First-principles data

Q: What does r2SCAN + one-dimensional multiphonon theory with HSE06 coupling give for a vacancy of C next to interstitial H in 4H-SiC [P63mc] (on the hexagonal site of C, net spin 1 μB at charge +2 and 0 μB at charge +1, in a metastable form at charge +1) (remark: one charge is never the lowest (negative U); other routes probably dominate; such values missed their lab check badly, and real capture can be far faster)?
A: The direct non-radiative multiphonon capture cross-section for holes at 300 K, defect initially in charge state +1 is 1.8e-20 cm².

Task: estimate the binary-encounter-Bethe (BEB) theory on G0W0 levels//ωB97X-D3(BJ) result for gaseous Bi(SH)2 (name: bis(sulfanyl)bismuth) (remark: not checked against measurements).
Answer: E(σ_max) for electron-impact ionization 54 eV

Q: What does r2SCAN molecular dynamics give for one impact of a neutral 50 eV Ar atom on initially bare Si(100), with buckled dimers (p(2×2)), after adding 13.5 F per nm² (incident at 30° from the normal, on a line that passes 1.53 Å from F 1.0 Å above the top and 1.74 Å from F 0.9 Å above the top, slab at 0 K) (remark: one trajectory, not a mean)?
A: The max. Ar depth relative to the highest host atom (positive below, negative above) is 2.03 Å, the projectile–F d_min over the whole run is 1.63 Å, the projectile–Si d_min over the whole run is 1.51 Å, the maximum E_recoil over all Si atoms of the slab is 8.89 eV and the maximum E_recoil over all F atoms of the slab is 11.69 eV.

Task: estimate the r2SCAN ΔSCF on r2SCAN+rVV10 geometries result for a surface Ta atom (bonded to 10 Ta, and to 2 C and Mo of the adsorbate; level with the adsorbate-free surface's top heavy atom) beside the adsorbed product of the step Mo(CO)6 → Mo(CO)5* + CO* on clean (110) surface of tantalum (coverage = 0.81/nm2) (remark: its lab check passed, but had no case like this; the product may have lower forms).
Answer: Ta 4f7/2 binding energy (referenced to the Fermi level, calibrated to one measured line) 22.10 eV, Ta 4f7/2 binding energy shift relative to the substrate peak 0.54 eV, ΔBE_initial(Ta 4f7/2) vs. substrate peak 0.36 eV and final-state component of the Ta 4f7/2 CLS (referenced to the substrate line) 0.18 eV

Task: estimate the r2SCAN+rVV10//rev-vdW-DF2 result for the surface reaction CH₃CH(CH₃)OH(ad) → CH₃CH(CH₂)OH(ad) + H(ad) on ethylbenzene-modified Mo(110) (1.7 molecules nm⁻²) (1.75 nm² cell, PhEt: ethylbenzene) (remark: the same calculation in rev-vdW-DF2 missed its lab check on clean surfaces' barriers; the search may have missed a lower arrangement of the layer; any barrier to entering the layer is left out).
Answer: apparent activation energy relative to the gas-phase reactant -0.16 eV

Q: What does optB88-vdW//rev-vdW-DF2 give for the reaction Ir(MeCp)* → Ir(cyclo[C(CH2)CHCHCHCH])* + H* on Ir(100) (remark: the same calculation in rev-vdW-DF2 missed its lab check; the barrier may be too low, as DFT didn't follow the whole path)?
A: The intrinsic activation energy of the surface step, from the adsorbed reactant is 0.75 eV.

Q: What does r2SCAN+rVV10 with HSE06 band edges + a hydrogenic model with r2SCAN's band mass give for Be on Bi's site in rhombohedral Bi2Se3 [R-3m] (remark: spin-orbit coupling matters here, and is left out; this method missed its lab check)?
A: The (0/-1) acceptor level above the valence band is 0.00 eV and the (0/-1) acceptor level below the conduction band is 0.81 eV.

Q: What does harmonic transition-state theory on optB88-vdW//rev-vdW-DF2 give for the reaction CH3CH2OH* → CH3CH2O* + H* on Ru(0001) precovered with 11.8 F per nm² (1.02 nm² cell) (remark: the same calculation in rev-vdW-DF2 missed its lab check on clean surfaces' barriers)?
A: The log10 k_fwd (s⁻¹) at 200 °C is -7.0, the log10 k_fwd (s⁻¹) at 300 °C is -3.5, the log10 k_fwd (s⁻¹) at 400 °C is -1.0, the log10 of the backward rate constant in site⁻¹ s⁻¹ at 300 °C and unit coverages is 5.8 and the base-10 logarithm of the reaction probability per incident gas molecule at 300 °C, if not blocked by the layer is -7.0.